First-principles data

| Formula | Space group | Functional | Remark | Formation energy referenced to the F-43m phases of CdO and ZnO [meV/atom] |
|---|---|---|---|---|
| Zn3CdO4 | P-43m, no. 215 | DFT-r2SCAN | doubtful: it includes the strain energy of another functional's geometry | 24.10 |